formula; space group; system; functional; remark; result
In5Cl3I2; C2/m; (010) surface, 4.8 Å film; EV93; -; electron affinity 2.03 eV
Cu8P; I4/mmm; -; TM; doubtful: it includes the strain energy of another functional's geometry; formation energy -0.02 eV/atom